Calculated properties

1. a free-standing (100) film of 6 cation layers cut from polar orthorhombic (Pca21) ZrO2, polar axis c, 1×2 cell, bare, doped with 1 Ce for Zr per 51 Å² cell, dopants in the second cation layer: PBEsol on r2SCAN+rVV10 geometries (remark: not checked against measurements) ΔE_sol per Ce, C1 CeO2 → m-ZrO2 0.461 eV per Ce, dopant-induced shift in the vacuum-level step ΔE_vac (dopant side minus far side) -0.05 eV
2. a free-standing (001) film of 6 cation layers cut from monoclinic (P21/c) HfO2, 2×1 cell, bare, doped with 1 Ce for Hf per 53 Å² cell, dopants in the outermost cation layer: LDA on r2SCAN+rVV10 geometries (remark: not checked against measurements) ΔE_sol per Ce, C1 CeO2 → m-HfO2 -0.463 eV per Ce, dopant-induced shift in the vacuum-level step ΔE_vac (dopant side minus far side) -0.68 eV